ZrTl₂Br₆ in No. 148 by mTASK → hole effective mass mh* harmonically averaged over directions 1.764 m0
AlYO3 in C2/m by PBEsol → hole effective mass mh* harmonically averaged over directions 2.618 m0
BaSn2O3 in C2/c by r²SCAN → hole effective mass mh* harmonically averaged over directions 0.731 m0
Al₂CuLiSe₄ in No. 121 by r²SCAN (remark: doubtful) → hole effective mass mh* harmonically averaged over directions 0.786 m0